Formula & Symmetry & System & Functional & Remark & Result & measured \\
\hline
B6 Br1 K3 O10 & #160 & Be substitutional on B, site 9b at 0.25 0.75 0.34 & r2SCAN with HSE06 band edges & further charges may be stable & full width at half maximum of the emission band at 300 K for electron capture at charge 0 0.93 eV & - \\
Cu2In2TeS3 & C2 & Mn on Cu's site & r2SCAN with HSE06 band edges & further charges may be stable & number of unpaired spins in charge state +1 5 & - \\
S2 Sc4 Si1 & #63 & (001) facet, terminated by Sc over S, Sc and S & DFT-r2SCAN & - & work function 3.04 eV & - \\
NbNi$_{0.25}$Cr$_{0.75}$P & #62 & random substitutional alloy & DFT-r2SCAN & - & ΔH$_{mix}$ 12.5 meV atom⁻¹; symmetric Margules parameter W 0.200 eV per shared site; net spin moment m$_s$ 0.38 Bohr magnetons per atom; density 7.34 g/cm³; deviation from Vegard's law, (V − V$_{Vegard}$)/V$_{Vegard}$ -0.4 % & - \\
CuAu-ordered Ga$_2$AsP & #115 & self-trapped hole (STH) & DFT-r2SCAN & no self-trapped carrier was found & polaron stabilization energy 0.00 eV & - \\
Ag2 Ge1 S2 Se1 & #36 & (110) facet, terminated by GeSeS over Ag & DFT-r2SCAN & - & theoretical band gap energy at the crystal face 0.80 eV & - \\
anatase (titanium dioxide) & - & Al substitutional on Ti neighboring a N substitutional on O & DFT-HSE06 & Al_Ti–N_O(+6) may not be converged & defect magnetic moment μ in the q = +6 state 0 μB & - \\
La2 O2 Pt1 & #139 & (101) facet, terminated by La over O, from the bulk band edges & DFT-HSE06 & - & CBM depth below vacuum 1.32 eV & - \\
Ca$_3$N$_2$ (calcium nitride) & #167 & N monovacancy & r2SCAN with HSE06 band edges & further charges may be stable & charge-state transition level (+/2+) referenced to the VBM 0.95 eV; charge-state transition level (+/2+) under the CBM 0.76 eV; charge-state transition level (0/+) referenced to the VBM 1.70 eV; charge-state transition level (0/+) under the CBM 0.02 eV & - \\
Cu3 O1 Ti3 & #227 & (110) facet, terminated by Cu over 2 Ti & DFT-r2SCAN & - & work function 3.82 eV & - \\
Fe0.25Ga1.75O3 & R-3c & random alloy & r2SCAN+U & - & formation energy per atom -2.09 eV/atom & - \\
Se3 Ta1 V1 & #12 & - & DFT-HSE06 & - & theoretical single-layer band gap 0.32 eV & - \\
2H-aluminum nitride & - & Ga substitutional on Al neighboring an O substitutional on N & DFT-r2SCAN & - & metastable charge-state transition level (0/+) referenced to the VBM 4.09 eV; metastable charge-state transition level (-/0) referenced to the VBM 3.87 eV & - \\
Na2BeB2O5 & C2/c & interstitial H, in the growth that favours it most & r2SCAN with HSE06 band edges & - & E$_{form}$ at the VBM (q = +1) -1.73 eV; E$_{form}$ at the VBM (q = -1) 6.33 eV & - \\
Hg2 Se3 Zn1 & #9 & Hg monovacancy, site 4a at 0 0.08 0 & DFT-HSE06 & further charges may be stable & charge-state transition level (0/2+) referenced to the VBM 0.20 eV; charge-state transition level (0/2+) under the CBM 0.37 eV; charge-state transition level (2-/0) referenced to the VBM 0.41 eV; charge-state transition level (2-/0) under the CBM 0.16 eV & - \\
orthorhombic-I HfO2 & Pbca & S on O's site, site 8c at 0.13 0.71 0.37 & r2SCAN with HSE06 band edges & further charges may be stable & charge-state transition level (2+/4+) referenced to the VBM 1.27 eV; charge-state transition level (2+/4+) under the CBM 4.70 eV; charge-state transition level (0/2+) referenced to the VBM 1.87 eV; charge-state transition level (0/2+) under the CBM 4.10 eV & - \\
TlCl$_3$ (thallium(III) chloride) & #12 & - & r2SCAN+rVV10 & - & distance to the convex hull 0.0 meV atom⁻¹; cohesive energy E$_c$ 2.51 eV/atom; density 4.66 g/cm³; formation energy per atom including spin-orbit coupling -0.917 eV/atom & cohesive energy 2.23 eV per atom (heats of formation), density 4.7 g/cm³ (298 K), formation enthalpy -315.1 kJ/mol (monoclinic, 298 K) \\
Er1 Pm2 Te6 Tl3 & #12 & - & r2SCAN+rVV10 & - & V/N 34.8 Å3/atom & - \\
Be1 O3 Zn2 & #44 & Li substitutional on Be & DD-RSH-CAM & further charges may be stable & charge-state transition level (0/+) referenced to the VBM 1.22 eV; charge-state transition level (0/+) under the CBM 3.94 eV; charge-state transition level (-/0) referenced to the VBM 1.30 eV; charge-state transition level (-/0) under the CBM 3.86 eV & - \\
orthorhombic lithium vanadyl phosphate & - & (001) facet, terminated by a half-occupied layer of O over V, O, P, Li$_2$O$_4$, P, O, V and 4 O, from the bulk band edges & DFT-HSE06 & - & E$_{vac}$ − E$_{VBM}$ 6.83 eV & - \\
Ba2 La1 O6 Ta1 & #14 & Ba monovacancy & r2SCAN with HSE06 band edges & further charges may be stable & number of unpaired spins in charge state +2 0.00; number of unpaired spins in charge state -1 1; number of unpaired spins in charge state -2 0.00 & - \\
wurtzite GaN & P63mc & B on Ga's site next to interstitial H & DFT-HSE06 & shallow levels aren't counted & charge state stable across the entire band gap 1 e & - \\
Cd1 Cl5 Cs3 & #140 & (110) facet, terminated by a half-occupied layer of Cs$_2$Cl$_2$ over CsCl$_2$, from the bulk band edges & DFT-HSE06 & - & E$_{vac}$ − E$_{VBM}$ 6.83 eV & - \\
Cu2 O4 Zn1 & #227 & (311) facet, terminated by Cu over 3 O, from the bulk band edges & DFT-HSE06 & - & E$_{vac}$ − E$_{VBM}$ 6.86 eV & - \\
zinc-blende indium phosphide & - & Cd substitutional on In & DFT-HSE06 & - & defect magnetic moment μ in the q = -1 state 0 μB & - \\
zinc-blende GeSi & - & (100) facet, terminated by Ge over Si, from the bulk band edges & DFT-r2SCAN & - & CBM depth below vacuum 4.10 eV & - \\
B33 ZrNi & #63 & (010) facet, terminated by Zr over Ni & DFT-r2SCAN & - & surface energy 1.65 J m-2 & - \\
Pt1 Ta1 Te5 & #63 & - & r2SCAN+rVV10 & - & layer exfoliation energy 20.8 meV/Å²; E$_{exf}$ per atom 86 meV atom⁻¹; N(E$_F$) of the monolayer 0.15 per eV per atom; monolayer WF 4.88 eV; monolayer thickness between outermost atomic centers 4.40 angstrom & - \\
Sr$_2$ZnSi$_2$O$_7$ (strontium zinc silicate) & #113 & Nd substitutional on Sr, in the growth that favours it most & r2SCAN with HSE06 band edges & further charges may be stable & ΔH$_f$ (E$_F$ = E$_{VBM}$ + E$_g$/2) -0.40 eV & - \\
WMoTe2Se2 & P-6m2 & Se vacancy & DD-RSH-CAM & further charges may be stable & charge-state transition level (-/0) referenced to the VBM 0.73 eV; charge-state transition level (-/0) under the CBM 0.31 eV & - \\
Ca2 Mo1 O6 Sc1 & #14 & (010) facet, terminated by O over O and Ca & r2SCAN+U & - & sphere-integrated magnetic moment of the topmost molybdenum atoms 0.44 μB & - \\
As4 Si1 Sn1 Zn2 & #121 & (110) facet, terminated by a half-occupied layer of Zn over As, from the bulk band edges & DFT-r2SCAN & - & E$_{vac}$ − E$_{VBM}$ 4.73 eV & - \\